HSE06-D3(BJ)//r2SCAN+rVV10 run on hydroxylated monoclinic HfO2(-111) surface with terminal and bridging OH densities of 2.3 and 2.3 nm⁻², respectively, reaction O-H* + SiH2(NEt2)2 → O-SiH2(NEt2)* + HNEt2 (first ligand exchange), lateral cell area of 1.31 nm² (remark: not checked against measurements; the reference surface relaxed to a lower form) finished: E_ads before reaction (negative = bound) = -1.52 eV, reaction energy from separated reactants to separated products = -0.40 eV, reaction energy from separated reactants to separated products, best site found = -1.71 eV
r2SCAN+rVV10 run on Pca21-phase ZrO2 doped with 12.5% La and 6.25% Si (cation-site basis) and containing 3.12% compensating O vacancies (O-site basis), unstressed, disorder represented by a single Zr26La4Si2O62 quasirandom cell (remark: not checked against measurements; the polar phase is strongly distorted) finished: isotropic aggregate bulk modulus, (KV + KR)/2 = 172 GPa, shear modulus G (VRH) = 71 GPa
LAK on r2SCAN geometries run on amorphous InGaZnO4 (cooled at 3 K/ps), O atom (bonded to 1 In, 2 Ga and 1 Zn at 1.84 to 2.34 Å), defect-free, quenched sample 7 (remark: such values missed their lab check; a learned potential made the glass) finished: ¹⁷O quadrupole coupling constant (C_Q) = 4.07 MHz
DD-r2SCAN run on beta-gallia [C2/m], Ti atom occupying a Ga lattice site adjacent to a native O interstitial, ground-state configuration in each charge state (remark: not checked against measurements) finished: P_min (q = +1, EF at VBM), lowest principal value of the elastic dipole tensor Pij (P > 0 for expansion) = 7.0 eV, median eigenvalue of Pij for q = +1 and EF = Ev (positive = lattice expansion) = 9.9 eV, largest principal value of the elastic dipole tensor in charge state +1 with the Fermi level at the VBM (positive for lattice expansion) = 13.4 eV
transition-state theory on rev-vdW-DF2//r2SCAN+rVV10 run on H/Si(100)-(2×1) at one H per dimer atom, (dimethylamino)trimethylsilane adsorbed, slab cell with a surface area of 1.18 nm² (remark: not checked against measurements) finished: base-10 logarithm of the rate constant for desorption of the intact molecule in s⁻¹ at 150 °C = 12.8
rev-vdW-DF2 run on hydroxylated α-Al2O3(0001), with 15.3 bridging OH per nm², band of the Mo-F stretch of F bonded to Mo (mixed with the bend of OH bonded to two Al; the higher in wavenumber of 2 such; one mode per cell) at the reacting site before the step O-H* + O-MoF5* → (O)2MoF4* + HF (earlier: MoF6 binds at O-H and loses F as HF), 1.4 nm² cell finished: mean bond length ⟨r⟩ of the stretching bonds = 1.880 Å
RPBE//r2SCAN+rVV10 run on a-SiO2 carrying 1.4 free OH nm⁻², ligand transfer O* + SF4 → O-SF3* + F*, which hands F to a top Si atom (originally bonded to 4 O), A = 1.45 nm² per surface cell (remark: not checked against measurements; one patch of a glass that a learned potential made; other bonds change too; the site is in a strained three-membered ring; the surface is metastable, as it has a lower form) finished: reverse barrier = 2.07 eV
HSE06-D3(BJ)//r2SCAN+rVV10 run on amorphous AlF3, reaction AlBr2* + F* → Al vacancy + AlFBr2(g) at a top Al atom (originally bonded to 5 F), 1.39 nm² cell (remark: not checked against measurements; one site of one small amorphous model) finished: energy change on desorption of the etch product = 3.65 eV
r²SCAN run on amorphous In-Ga-Zn-O (In:Ga:Zn = 4:1:1), Zn atom (bonded to 5 O; to 6 O without the defect; 2.55 Å from the defect) at an O vacancy holding one H (charge -1; as H on metal; the missing O was bonded to 4 In; nearest metals Ga at 1.7 Å, In at 1.7 Å, In at 1.8 Å, In at 3.2 Å and Zn at 3.6 Å) (remark: such values missed their lab check; a learned potential made the glass; it may ionize in a larger cell; metals trap two of the electrons, and in HSE06 such forms are almost never as stable as charge +1) finished: ⁶⁷Zn NQCC (C_Q) = 17.8 MHz, EFG tensor asymmetry = 0.22
r2SCAN + Landauer transport run on (10-15) twinning boundary in the WC-type phase of TaN (remark: this method missed its lab check on pure metals' clean boundaries; sensitive to the cell, as the crystal has few channels; may not be converged) finished: areal resistance = 76.8 fΩ m², R̄ = 64.8 %, Landauer conductance per unit area = 0.008439 ×10¹⁵ S/m²
GGA-PBEsol run on rutile-structured TiO2 with 2 aluminum substituted for titanium and 1 missing oxygen atom per 8 formula units, lowest arrangement found, (110) film strained 50% of the way to the lattice of IrO2, space group Cm (remark: not checked against measurements) finished: ΔE_strain relative to the unstrained structure = 33.0 meV per formula unit, mean in-plane stress (positive for tension) = 5.3 GPa, basal-parameter misfit strain imposed on the film plane (+ tensile, − compressive) = -0.83 %, strain applied to the film plane via the c lattice parameter (tension positive) = 3.51 %
ωB97X-D3(BJ) run on the transition state of the gas-phase abstraction Ir(acac)(CO)2 + OH → Ir(CH3C(O)CHC(CH2)O)(CO)2 + H2O, doublet path; acac: acetylacetonate finished: r_C–H (breaking bond) = 1.22 Å, C–H Mayer BO (bond being broken) = 0.67, r(O–H) for the bond being formed = 1.31 Å, Mayer bond order of the incipient O···H bond = 0.38
r2SCAN+rVV10 run on Ru(0001) (clean surface), full inhibitor layer of butylamine (bound by BuNH2 → C4H10N* + ½ H2), 1.57 nm² supercell, coverage of 2.5 molecules/nm² finished: work function = 3.01 eV
r2SCAN ΔSCF on r2SCAN+rVV10 geometries run on AlN(10-10) (clean surface), surface Al atom (bonded to 3 N, and to Cl of the adsorbate; level with the adsorbate-free surface's top heavy atom) beside reacted AlMe2Cl (split into CH3AlCl (on Al and N) and CH3 (on Al)), θ = 1.08 nm⁻² (remark: its lab check passed, but had no case like this; its calibration, in a metal, may not carry over; other products may be lower) finished: Al 2p3/2 binding energy (referenced to the vacuum level of the adsorbate-free surface, calibrated to one measured line) = 78.19 eV
r2SCAN + T-matrix and Boltzmann transport run on 4H-SiC [P63mc], Pt on Si's site, 4H polytype, hexagonal (h) Si site, charge +2, no free-carrier scattering, 1e20 defects/cm³ (remark: this method missed its lab check on dopants that give free carriers; the defect's scattering is probably a little low) finished: in-plane (⊥ c) lattice thermal conductivity at room temperature = 141 W/mK, phonon thermal conductivity parallel to the c-axis at room temperature = 124 W/mK
HSE06 on r2SCAN geometries run on GaAs [F-43m], Be on Ga's site at the As core of the 30° Shockley partial, Burgers vector 1/6⟨112⟩, line along ⟨110⟩, glide plane (111), core structure: glide set, with its core atoms paired along the line, one defect per 16.0 Å of line (remark: the same calculation in r2SCAN missed its lab check in Si; includes the potential of a charged line, which depends on the cell) finished: binding energy to the dislocation (positive = attractive) at a Fermi level 0.12 eV above the VBM = 0.25 eV, binding energy to the dislocation (positive = attractive) at a Fermi level 0.93 eV above the VBM = 0.25 eV
optB88-vdW//r2SCAN+rVV10 run on a-TiO2 with a surface OH coverage of 4.1 per nm², reaction O-H* + Ru(tmm)(CO)3 → O-Ru(CO)3(tmm·H)* (Ru(tmm)(CO)3 = tricarbonyl(trimethylenemethane)ruthenium) at a full inhibitor layer of butanethiol (bound by BuSH + OH* → C4H9S* + H2O; 2.7 per nm²), less one molecule per cell,, slab cell with a surface area of 1.46 nm² (remark: not checked against measurements; one patch of a glass that a learned potential made) finished: transition-state energy relative to the separated reactants = 0.26 eV, activation barrier from the adsorbed state = 1.05 eV, inhibitor-induced shift in transition-state energy (inhibited minus uninhibited surface, each at its best site) = 0.16 eV, ΔEr for forming the adsorbed products from the non-interacting reactants = -1.10 eV
CCSD(T)//ωB97X-D3(BJ) run on gas-phase ion-pair formation e⁻ + AlMe2(OSiH3) → AlMe(OSiH3)⁺ + CH3⁻ + e⁻ (remark: not checked against measurements) finished: 0 K thermochemical threshold energy = 10.02 eV
DD-RSH-CAM run on zinc-blende BP [F-43m], Zn on B's site (remark: a charge may not be stable; this method missed its lab check) finished: donor level (0/+) above Ev = 0.28 eV, donor level (0/+) below Ec = 1.67 eV, acceptor level (-/0) above Ev = 0.56 eV, acceptor level (-/0) below Ec = 1.40 eV
r²SCAN run on Pd5AlI2 [I4/mmm], r2SCAN structure (remark: without dispersion, so weakly bound layers or chains may lie too far apart) finished: ⟨vF⟩ = 4.24 ×10⁵ m/s
transition-state theory on rev-vdW-DF2//r2SCAN+rVV10 run on Cu(111) (clean surface), reaction Ta(NMe2)5 → C10H29N5Ta* + H* (by C-H scission; Ta(NMe2)5 = pentakis(dimethylamido)tantalum) at a full inhibitor layer of butanethiol (bound by BuSH → C4H9S* + ½ H2; 6.1 per nm²), 10 Pa gas pressure, 1.48 nm² cell (remark: not checked against measurements; a surface atom is drawn up, over an unknown barrier; from a constrained structure, not a true saddle; the final products' energy is unknown; with estimated vibrations) finished: log₁₀ of the net reaction rate per surface site (s⁻¹) at 150 °C, side reactions ignored = -58.0, log₁₀ of the net reaction rate per surface site (s⁻¹) at 250 °C, side reactions ignored = -47.2, log₁₀ of the net reaction rate per surface site (s⁻¹) at 350 °C, side reactions ignored = -39.9
r2SCAN+rVV10 run on hexafluorobutadiene adsorbed on amorphous Si3N4 with 4.3 NH2 and 4.3 NH per nm², molecular adsorption, coverage 0.86 nm⁻² (remark: one small patch, and a learned potential made the glass; the surface is metastable, as it has a lower form; at best metastable, as a reacted form is lower in r2SCAN+rVV10) finished: min. nonbonded d(F···H), F in adsorbate, H in surface = 2.30 Å
ωB97M-V//ωB97X-D3(BJ) run on gas-phase fragmentation of the SiCl2(CO)⁻ anion to SiCl(CO)⁻ and atomic chlorine (remark: not checked against measurements) finished: reaction energy for dissociation at 0 K = 3.60 eV
rev-vdW-DF2 run on dissociation of adsorbed AlH3Br into AlH3* and Br* on Al-terminated Al3Ti(110) finished: r(Al···Br) of the scissile bond in the transition structure = 2.77 Å, ν‡ (magnitude of the imaginary frequency, fixed slab) = 171 1/cm, net Bader charge of the adsorbate at the transition state = -1.66 e, ZPE difference between transition state and initial state = -0.02 eV